Computed values

When an iron substitutional on hafnium (FeHf) in β-hafnium molybdate (space group #15) is calculated with r2SCAN with HSE06 band edges, the free-to-bound emission linewidth at 300 K (electron capture in charge state 0) is 0.64 eV. When the (10-11) surface of Bi3Te4 (space group R-3m) (ending in Bi over Te, Te, Bi and Te) is calculated with r2SCAN+rVV10, the work function is 4.19 eV. We ran DFT (r2SCAN) on v_N-mediated F_N diffusion in WC-type tantalum mononitride and found that its E_mig within the (0 0 1) plane is 3.60 eV, its maximum saddle-point energy of jumps in which the solute moves is 1.43 eV and its three-dimensional diffusion barrier (upper limit) is 5.92 eV. We ran r2SCAN+U+rVV10 on the (011) surface of Ta2VF12 (space group P-1) (ending in F over F and F) and found that its shift of the outer F atoms toward the vacuum, relative to the slab midplane is -0.07 angstrom. When the (001) surface of BaPd2O3 (space group I41/amd) (ending in half a plane of Pd over BaO3) is calculated with DFT (r2SCAN), the shift of the outer Pd atoms toward the vacuum, relative to the slab midplane is -0.41 angstrom. We ran DFT (r2SCAN) on a magnesium–boron defect pair (MgGa–BGa) in α-gallium(III) nitride and found that its binding energy E_b (B_Ga[0] + Mg_Ga[−] ⇌ (B_Ga-Mg_Ga)[−], energy cost of separating the pair) is 0.11 eV. When interstitial Mg in Mg3MoN4 (space group Pmn21) is calculated with r2SCAN with HSE06 band edges (remark: further charges may be stable), the no. of unpaired electrons for defect charge +2 is 0.00 and the no. of unpaired electrons for defect charge +1 is 1. We ran r2SCAN+rVV10 on a neutral oxygen vacancy defect (Va_O) in MoO8V2 (space group #35) (4e site (0, 0.19, 0.61), under O-rich conditions) (remark: Another defect let the crystal relax to a form that is 2 meV per atom lower, so the crystal is unstable at 0 K, and these numbers are for the undistorted form) and found that its defect formation enthalpy ΔH_f is 0.47 eV. When a nitrogen–nitrogen defect pair (NO–NO) in quartz (silicon dioxide) (space group #154) is calculated with DFT (r2SCAN) (remark: the host may rearrange around N_O–N_O(0); N_O–N_O(0) may not be converged), the (+/0) charge transition level above the VBM is 1.65 eV and the (0/−) charge transition level above the VBM is 3.34 eV. When the (10-2) surface of monoclinic MnS4Sb2 (space group #12) (top layer S, then S, S and Sb, from the bulk band edges) is calculated with r2SCAN+rVV10, the EA is 4.18 eV. We ran hybrid DFT (HSE06) on a cadmium-on-tellurium antisite (CdTe) in zincblende cadmium telluride (space group #216) and found that its (2+/+) charge transition level above the VBM is 1.08 eV, its (2+/+) charge transition level below the CBM is 0.49 eV, its (+/0) charge transition level above the VBM is 1.12 eV and its (+/0) charge transition level below the CBM is 0.45 eV. When the (11-3) surface of double perovskite La2O6RhZn (top layer O, then 3 O) is calculated with DFT (r2SCAN), the work function is 5.20 eV. We ran DFT (r2SCAN) on the (01-12) surface of Y2Ir3Al (space group R-3m) (ending in half a plane of IrAl over Y) and found that its shift of the outer Ir atoms toward the vacuum, relative to the slab midplane is -0.25 angstrom and its shift of the outer Al atoms toward the vacuum, relative to the slab midplane is -0.08 angstrom. When the (001) surface of Ga2MgSc (space group #123) (top layer half a plane of ScMg, then 2 Ga) is calculated with DFT (r2SCAN), the isotropic part of the surface stress tensor (positive for tension) is -2.6 N/m. We ran DFT (r2SCAN) on the (010) surface of diopside-type CaGe2MgO6 (top layer 2 O, then Ca, from the bulk band edges) and found that its EA is 3.61 eV. We ran DFT (r2SCAN) on the (101) surface of GeMgSr (space group #62) (top layer SrGe, then Sr) and found that its isotropic part of the surface stress tensor (positive for tension) is 0.5 N/m.